monoclinic AlIn2Te2S2 (Cm, no. 8) / r²SCAN / mean distance from the Al site to its 3 nearest neighbours: 2.509 Å
monoclinic Al2B2N2SbAs (Cm, no. 8) / r²SCAN / mean distance from the Al site to its 3 nearest neighbours: 1.975 Å
monoclinic Al4B2N4AsP (Cm, no. 8) / r²SCAN / mean distance from the Al site to its 3 nearest neighbours: 1.934 Å